Simulation summary

Task: estimate the rev-vdW-DF2//r2SCAN+rVV10 result for the reaction NH2(surface) + HCl(g) → Cl(surface) + NH3(g) on NH2/NH-terminated β-Si3N4(10-10) (4.5/4.5 per nm²) after swapping 3.0 NH2 per nm² for Cl (1.32 nm² surface cell) (remark: not checked against measurements).
Answer: mean energy of reaction for building up this coverage from zero -0.22 eV and interval-averaged reaction energy (coverage from 1.5/nm² to the current coverage) -0.16 eV

Q: What does r2SCAN+rVV10 give for the etch step (*Si)2(*SiH)SiF + HF(g) + H2O(g) → (*Si)(*SiH)SiF2 + *SiH + H2O(g) (HF breaking the Si-Si back bond, with H2O as the proton's relay; doped with As; As in place of a subsurface Si, two bonds from the site) on Si(100)-(2×1):H with one H per dimer atom (1.18 nm² surface cell) (remark: not checked against measurements; a state is metallic, and so sensitive to the k-mesh; for very heavy doping, and the dopant's effect is uncertain by about 0.1 eV)?
A: The overall reaction energy (isolated reactants to isolated products) is -0.76 eV, the energy of reaction from infinitely separated reactants to surface-bound products prior to desorption is -1.19 eV and the desorption energy E_des of the volatile product is 0.43 eV.

Task: estimate the rev-vdW-DF2//r2SCAN+rVV10 result for the reaction SiCl3* → SiCl2* + Cl* (decomposition of an adsorbed fragment; the group's Cl moves to a surface Si atom that is two bonds from its site, and its Si atom bonds to a surface Ge atom that is two bonds from its site) at the two atoms of one dimer (Si-SiCl3 and Si-Cl) on otherwise clean Si0.5Ge0.5(001)-2×1, strained to the lattice of Si (−2.0%) (2.36 nm² cell) (remark: r2SCAN+rVV10 missed its lab check on barriers; a state with two lone dangling bonds may have a lower, spin-polarized form; one random arrangement of the alloy).
Answer: reverse reaction barrier 0.38 eV

Q: What does r2SCAN on r2SCAN+rVV10 geometries give for a surface W atom (bonded to 2 O and 10 W, and to N of the adsorbate; 1.0 Å below the adsorbate-free surface's top heavy atom) beside the adsorbed product of the step Hf(NMe2)4 → Hf(NMe2)3* + NMe2* on W(110)-(2×1)-O (θ = 1/2, 3-fold hollow sites) (θ = 0.88 nm⁻²) (remark: the product may have lower forms)?
A: The ground-state Bader charge of W is 0.85 e and the Bader charge on core-ionised W, counting the hole's positive charge is 0.31 e.

Task: estimate the r2SCAN ΔSCF on r2SCAN+rVV10 geometries result for a Sn atom (bonded to 4 N, and to Si and Ni of the surface) of intact adsorbed Sn(NMe2)4 on bare Pnma-NiSi(010) (shortest cell edge along b) (θ = 0.44 nm⁻²) (remark: not checked against measurements; the thin slab distorts; the surface is metastable, as it has a lower form; at best metastable, as a reacted form is lower).
Answer: core-level Sn 3d5/2 binding-energy shift (relative to Sn bonded to 4 N in gaseous Sn(NMe2)4, after adding the adsorbate-free surface's work function) -1.59 eV, initial-state part of the Sn 3d5/2 shift (relative to Sn bonded to 4 N in gaseous Sn(NMe2)4, after adding the adsorbate-free surface's work function) 0.70 eV and final-state (screening) part of the Sn 3d5/2 shift (relative to Sn bonded to 4 N in gaseous Sn(NMe2)4, after adding the adsorbate-free surface's work function) -2.29 eV

Q: What does DLPNO-CCSD(T)/CBS//B3LYP-D4 plus ωB97M-V/SMD solvation with no outer waters and a literature proton hydration energy give for the aqueous speciation reaction [B(C2H4NO2)(OH)2] + H2O = [B(C2H4NO2)(OH)3]^- + H^+ (ligand, in any protonation state: glycinate) (remark: the same calculation in ωB97M-V/SMD missed its lab check; the method's mean absolute error on like measurements is 4.4 log units)?
A: The pKa value at 25 °C is 13.3.

Q: What does a mean-field microkinetic model on rev-vdW-DF2 (worse than guessing on published processes) give for atomic layer deposition (thermal) of cobalt on Co(0001) from the amidinate Co(iPr-amd)2 and then HCHO (doses: 10 Pa for 2 s then 100 Pa for 10 s, with 5 s purges, iPr-amd: N,N'-diisopropylacetamidinate) (remark: this model missed its lab check; may miss an oxide, with no Hubbard U; the precursor already loosens a ligand as it lands; the model has no sink for the precursor's carbon, so any that stays limits growth; saturation is unsure, as dense layers rebuild the surface; no growth of Co, with solid C favoured; that may be false, as this functional puts deposition too far uphill)?
A: The net Co deposition per ALD cycle at 100 °C is 0.00 atoms/nm², the net Co deposition per ALD cycle at 200 °C is 0.00 atoms/nm², the net Co deposition per ALD cycle at 300 °C is 0.00 atoms/nm² and the net Co deposition per ALD cycle at 400 °C is 0.034 atoms/nm².

Task: estimate the HSE06 ΔSCF on r2SCAN+rVV10 geometries result for a C atom (bonded to 3 H and Hf, and to Hf of the surface) of intact adsorbed HfCp2Me2 on hydroxylated monoclinic HfO2(-111) surface (2.3 terminal OH/nm², 2.3 bridging OH/nm²) (θ = 0.76 nm⁻²) (remark: not checked against measurements).
Answer: core-level C 1s binding-energy shift (relative to C bonded to 3 H and Hf in gaseous HfCp2Me2) 0.18 eV

Task: estimate the ωB97X-D3(BJ) result for the exchange reaction Al(C2H5)3(g) + SiCl(CH3)3(g) → Al(C2H5)2Cl(g) + Si(CH2CH3)(CH3)3(g).
Answer: length of the newly formed Al–Cl bond in the first product 2.11 angstrom, MBO(Al–Cl) for the new bond in the first product 1.14, Al Hirshfeld charge (first product) 0.56 e, Si-C bond length in the second product (bond formed by the reaction) 1.88 angstrom, Si–C Mayer bond order in the second product (new bond) 1.07 and partial atomic charge of silicon in the second product (Hirshfeld method) 0.38 e

Q: What does GGA-PBEsol give for an isolated Pt adatom on Ag(111) under 1.5% biaxial compressive strain (remark: not checked against measurements)?
A: The adatom migration barrier for hopping in the most favourable direction is 0.050 eV.

Task: estimate the rev-vdW-DF2 result for the band of the symmetric C-H stretch of CH3 bonded to C (2 modes per cell) at the reacting site after the step O-H* + Ru(EtCp)(dmpd) → O-Ru(dmpd)* + EtCpH (dmpd = 2,4-dimethylpentadienyl) on OH-terminated α-cristobalite SiO2(101) with 4.9 single Si-OH groups per nm² (cell area 1.6 nm²) (remark: the product may have lower forms).
Answer: avg. bond length (stretching bonds) 1.103 angstrom

Q: What does ωB97M-V/SMD//B3LYP-D4 give for the aqueous cleavage of the Ta-O bond of TaO(OH)2-OTaO(OH)2 (a cluster model of Ta2O5) by H3PO4 (4 further explicit waters, etchant at 1 mol/L, a path on which the metal first binds the new group) (remark: this method missed its lab check; includes the metal's uptake of water; the metal may hold too few waters; forms with a further bridge, which can be much lower, were left out)?
A: The relative electronic energy of intermediate 3 (bond intact, new non-water group bound to the metal) vs. separated reactants is -187.2 kJ/mol, the TS4 electronic energy relative to infinitely separated reactants (Ta-O bond scission) is -143.0 kJ/mol and the electronic energy of the post-reaction complex with respect to the separated reactants is -168.5 kJ/mol.

Task: estimate the r²SCAN result for interstitial H near SiO2 on polar Al0.25Ga0.75N faces (3.6 Å from interface 2 into the amorphous SiO2 layer, N-polar Al0.25Ga0.75N(000-1) in contact with a-SiO2, +1 charge state bonded to 1 O, -1 charge state bonded to 1 Ga) (remark: one site in one model; includes a wider rearrangement of the stack; the same calculation in HSE06 missed its lab check).
Answer: thermodynamic charge transition level ε(+1/-1) referenced to the Al0.25Ga0.75N valence band maximum 2.70 eV

Task: estimate the TASK result for oxygen interstitial close to the amorphous Al2O3/amorphous In3GaZn2O8 interface (interface 2, 1.4 Å into a-Al2O3, bonds to 1 Al + 2 O (q = +2) and to 3 Al + 1 In (q = -2)) (remark: one site in one model; a metastable level in HSE06; the glass itself may hold the carrier; includes a wider rearrangement of the stack; the same calculation in HSE06 missed its lab check).
Answer: Et − Ev (-1/-2), a-In3GaZn2O8 0.32 eV

Task: estimate the DD-r2SCAN result for Fe on Ga's site next to interstitial H in beta-Ga2O3 (C2/m) (on the Ga site with 6 O neighbours at a mean 2.00 Å, net spin 5 μB at charge +1 and 4 μB at charge 0, in a metastable form at charge +1) (remark: such values missed their lab check).
Answer: Franck–Condon energy EFC in final charge state +1, from the ground-state geometry of initial charge state 0 1.08 eV, mean number of phonons emitted (Huang–Rhys factor) on relaxing in charge state +1 from the charge 0 geometry 21, 1D effective phonon energy ħΩ, charge +1, +1/0 CCD 46 meV, Franck–Condon energy EFC in final charge state 0, from the ground-state geometry of initial charge state +1 1.04 eV, mean number of phonons emitted (Huang–Rhys factor) on relaxing in charge state 0 from the charge +1 geometry 21 and 1D effective phonon energy ħΩ, charge 0, +1/0 CCD 42 meV

Q: What does CCSD(T)//ωB97X-D3(BJ) give for the gas-phase dissociation ScCl2(OtBu) → ScCl(OtBu) + Cl (remark: not checked against measurements)?
A: The dissociation energy at 0 K is 5.32 eV.

Task: estimate the HSE result for an As dangling bond (backed by three Ga) with added Cl near the interface of HfO2 on GaAs(110) (1.1 Å into the GaAs from interface 2, the lower (110) face of GaAs against HfO2) (remark: one site in one model; the site was built around H, so may be tight; a lower structure may be missing; the passivant doesn't stay bonded at the defect; the defect moves or rebonds away from this site; its depth differs with its charge; not checked against measurements).
Answer: passivation reaction energy Er (products minus reactants) using Cl2 molecules as the reference, with the Fermi level halfway between the GaAs band edges -1.52 eV and passivation reaction energy (negative if exothermic) from HCl, releasing 1/2 H2, Fermi level at mid-gap of GaAs -0.54 eV

Task: estimate the GGA-PBEsol result for Zn segregated at the Σ9 (114)[1-10] symmetric tilt grain boundary in fcc Ir (solute concentration at the boundary of 1 atom/1.25 nm²) (remark: only its sign in r2SCAN was checked against measurements; the parted cell's thin grains changed as it relaxed).
Answer: free-surface minus interface segregation energy per solute atom (Rice-Wang, negative = embrittling), with the solute at its as-cleaved surface site -0.66 eV

Q: What does r2SCAN+rVV10 give for the reaction Zn-O + CH3OH → Zn-OCH3 + H-O of one molecule with one Zn-O bond in amorphous phase of Zn2SiO4 (one site picked for a low TS, d(Zn–O) = 3.34 Å, CN(attacked Zn) = 3 O, CN(leaving O) = 1 Si + 2 Zn, angles to the bond at O = 65°, 113°, 139°) (remark: a learned potential made the glass; other bonds change too; the molecule splits at another bond first; the attacked bond doesn't fully break; counted from a lower form of the glass)?
A: The change in zero-point energy on reaction (from the free molecule and the empty glass) is 0.08 eV.

Q: What does r2SCAN+rVV10 give for initially bare amorphous InGaZnO4, after adsorbing 7.7 HCl per nm² (1.16 nm² cell) (remark: a rebuilt layer, which a real surface needn't reach; one patch of a glass that a learned potential made)?
A: The average Bader charge on added Cl atoms coordinated to 2 Zn is -0.61 e and the mean Cl-Zn bond length for added Cl bonded to 2 Zn is 2.362 angstrom.

Q: What does r²SCAN give for Au migration by the interstitial mechanism in TiB2 (P6/mmm)?
A: The Bader charge on Au at the saddle point is -0.85 e, the magnetic moment of Au at the transition state is 0 μ_B, the relaxation volume ΔV_rel at the transition state is 28.8 Å^3, the minimum Au-B distance at the transition state is 2.09 angstrom and the minimum Au-Ti distance at the transition state is 2.17 angstrom.

Task: estimate the rev-vdW-DF2//r2SCAN+rVV10 result for the reaction O-H* + (O)2SiH2* → (O)3SiH* + H2 (later ligand exchange; following O-H* + SiH2Cl2 → O-SiH2Cl* + HCl and then O-H* + O-SiH2Cl* → (O)2SiH2* + HCl; the grafted Si is bonded to two O of the surface) on hydroxylated α-Al2O3(0001), with 15.3 bridging OH per nm² (1.37 nm² cell) (remark: not checked against measurements).
Answer: ΔE_rxn (to separated products) -0.24 eV, reaction energy to the bound products, pre-desorption -0.31 eV and E_des of the gas-phase product 0.08 eV

Q: What does r²SCAN give for interstitial C diffusion in Ta5N6 (P63/mcm, #193) (host N pushed off its site and replaced by C in the relaxed initial state) (remark: not checked against measurements; the real crystal is probably full of vacancies, unlike this ideal one)?
A: The 3D migration energy barrier Em without zero-point correction is 3.59 eV and the zero-point-corrected energy barrier to three-dimensional migration is 3.56 eV.

Task: estimate the r2SCAN on r2SCAN+rVV10 geometries result for an N atom (in C8H21N2Si; bonded to 2 C and Si; one of 2 alike) of reacted SiH2(NEt2)2 (split into C8H21N2Si (on O) and H (on Mo)) on Mo(110)-(2×1)-O (θ = 1/2, 3-fold hollow sites) (θ = 0.55 nm⁻²) (remark: other products may be lower).
Answer: ground-state Bader charge of N -1.57 e, Bader charge on core-ionised N, counting the hole's positive charge -1.34 e, increase in the adsorbate's Bader electron population with the core hole (an overestimate of the charge transfer) 0.25 and CLS_max − CLS_min for N 1s over like atoms (initial state) 0.13 eV